{"formula": "cubic AuSn", "sg": "Fm-3m, no. 225", "xc": "r2SCAN", "imaginary part of the interband dielectric function at 0.5 eV": 9.4, "imaginary part of the interband dielectric function at 0.75 eV": 13, "imaginary part of the interband dielectric function at 1 eV": 18, "imaginary part of the interband dielectric function at 1.25 eV": 19, "imaginary part of the interband dielectric function at 1.5 eV": 19, "imaginary part of the interband dielectric function at 2 eV": 26}
{"formula": "Sc6NbIn5", "sg": "Cmmm", "xc": "r2SCAN", "imaginary part of the interband dielectric function at 3 eV": 15, "imaginary part of the interband dielectric function at 5 eV": 7.8}
{"formula": "tetragonal TiCu4ZnAl2", "sg": "I4_1/amd, no. 141", "xc": "r2SCAN", "imaginary part of the interband dielectric function at 0.5 eV": 58, "imaginary part of the interband dielectric function at 0.75 eV": 49, "imaginary part of the interband dielectric function at 1 eV": 46, "imaginary part of the interband dielectric function at 1.25 eV": 39, "imaginary part of the interband dielectric function at 1.5 eV": 27, "imaginary part of the interband dielectric function at 2 eV": 22}
{"formula": "MnPdZnGa", "sg": "F-43m", "xc": "r2SCAN", "imaginary part of the interband dielectric function at 3 eV": 11, "imaginary part of the interband dielectric function at 5 eV": 9.8}
{"formula": "tetragonal Sc2CoAg", "sg": "P4/mmm, no. 123", "xc": "r2SCAN", "imaginary part of the interband dielectric function at 0.5 eV": 34, "imaginary part of the interband dielectric function at 0.75 eV": 42, "imaginary part of the interband dielectric function at 1 eV": 22, "imaginary part of the interband dielectric function at 1.25 eV": 15, "imaginary part of the interband dielectric function at 1.5 eV": 14, "imaginary part of the interband dielectric function at 2 eV": 13}
{"formula": "tetragonal LaPtGa2Ge", "sg": "I4mm, no. 107", "xc": "r2SCAN", "imaginary part of the interband dielectric function at 0.5 eV": 25, "imaginary part of the interband dielectric function at 0.75 eV": 43, "imaginary part of the interband dielectric function at 1 eV": 45, "imaginary part of the interband dielectric function at 1.25 eV": 24, "imaginary part of the interband dielectric function at 1.5 eV": 26, "imaginary part of the interband dielectric function at 2 eV": 24}
{"formula": "tetragonal NpCuPO", "sg": "P4/nmm, no. 129", "xc": "r2SCAN", "imaginary part of the interband dielectric function at 3 eV": 7.5, "imaginary part of the interband dielectric function at 5 eV": 9.2}
{"formula": "cubic Mg4Co7Sb6", "sg": "Im-3m, no. 229", "xc": "r2SCAN", "imaginary part of the interband dielectric function at 0.5 eV": 24, "imaginary part of the interband dielectric function at 0.75 eV": 33, "imaginary part of the interband dielectric function at 1 eV": 38, "imaginary part of the interband dielectric function at 1.25 eV": 25, "imaginary part of the interband dielectric function at 1.5 eV": 26, "imaginary part of the interband dielectric function at 2 eV": 20}
{"formula": "hexagonal V4SnC2Sb", "sg": "P-6m2, no. 187", "xc": "r2SCAN", "imaginary part of the interband dielectric function at 3 eV": 13, "imaginary part of the interband dielectric function at 5 eV": 14}
{"formula": "cubic Er4Os7Ge6", "sg": "Im-3m, no. 229", "xc": "r2SCAN", "imaginary part of the interband dielectric function at 0.5 eV": 33, "imaginary part of the interband dielectric function at 0.75 eV": 31, "imaginary part of the interband dielectric function at 1 eV": 23, "imaginary part of the interband dielectric function at 1.25 eV": 19, "imaginary part of the interband dielectric function at 1.5 eV": 24, "imaginary part of the interband dielectric function at 2 eV": 14}
{"formula": "cubic palladium ditelluride", "sg": "Pa-3, no. 205", "xc": "r2SCAN", "imaginary part of the interband dielectric function at 3 eV": 12, "imaginary part of the interband dielectric function at 5 eV": 4.9}
{"formula": "monoclinic Sr3Ag2Ge4", "sg": "C2/m, no. 12", "xc": "r2SCAN", "imaginary part of the interband dielectric function at 3 eV": 11, "imaginary part of the interband dielectric function at 5 eV": 6.0}
{"formula": "tetragonal YTa2Fe2", "sg": "I4/mmm, no. 139", "xc": "r2SCAN", "imaginary part of the interband dielectric function at 3 eV": 19, "imaginary part of the interband dielectric function at 5 eV": 11}
{"formula": "La2IrAgZn4", "sg": "Amm2", "xc": "r2SCAN", "imaginary part of the interband dielectric function at 3 eV": 12, "imaginary part of the interband dielectric function at 5 eV": 6.4}
{"formula": "YNiGe", "sg": "Pnma", "xc": "r2SCAN", "imaginary part of the interband dielectric function at 3 eV": 12, "imaginary part of the interband dielectric function at 5 eV": 9.0}
{"formula": "tetragonal BaPrMn2O6", "sg": "P4/mmm, no. 123", "xc": "r²SCAN+U", "imaginary part of the interband dielectric function at 3 eV": 0.96, "imaginary part of the interband dielectric function at 5 eV": 4.9}
{"formula": "tetragonal Zr2Be2Al", "sg": "P4/mbm, no. 127", "xc": "r2SCAN", "imaginary part of the interband dielectric function at 3 eV": 12, "imaginary part of the interband dielectric function at 5 eV": 7.8}
{"formula": "monoclinic Y6InSe5", "sg": "C2/m, no. 12", "xc": "r²SCAN+rVV10", "imaginary part of the interband dielectric function at 3 eV": 5.7, "imaginary part of the interband dielectric function at 5 eV": 5.7}
{"formula": "LiCaAlSi2", "sg": "I-4m2", "xc": "r2SCAN", "imaginary part of the interband dielectric function at 3 eV": 17, "imaginary part of the interband dielectric function at 5 eV": 8.0}
{"formula": "orthorhombic HfZrCuSi4", "sg": "Cmcm, no. 63", "xc": "r2SCAN", "imaginary part of the interband dielectric function at 3 eV": 18, "imaginary part of the interband dielectric function at 5 eV": 14}
{"formula": "Pd9AuSn2", "sg": "P4/mmm", "xc": "r2SCAN", "imaginary part of the interband dielectric function at 0.5 eV": 95, "imaginary part of the interband dielectric function at 0.75 eV": 49, "imaginary part of the interband dielectric function at 1 eV": 38, "imaginary part of the interband dielectric function at 1.25 eV": 39, "imaginary part of the interband dielectric function at 1.5 eV": 31, "imaginary part of the interband dielectric function at 2 eV": 21}
{"formula": "LaSc2S4", "sg": "Cmcm", "xc": "r2SCAN", "imaginary part of the interband dielectric function at 0.5 eV": 11, "imaginary part of the interband dielectric function at 0.75 eV": 15, "imaginary part of the interband dielectric function at 1 eV": 6.5, "imaginary part of the interband dielectric function at 1.25 eV": 4.4, "imaginary part of the interband dielectric function at 1.5 eV": 1.9, "imaginary part of the interband dielectric function at 2 eV": 0.63}
{"formula": "Ti2TaNb", "sg": "F-43m", "xc": "r2SCAN", "imaginary part of the interband dielectric function at 3 eV": 16, "imaginary part of the interband dielectric function at 5 eV": 12}
{"formula": "tetragonal YAg2Ge2", "sg": "I4/mmm, no. 139", "xc": "r2SCAN", "imaginary part of the interband dielectric function at 3 eV": 12, "imaginary part of the interband dielectric function at 5 eV": 8.8}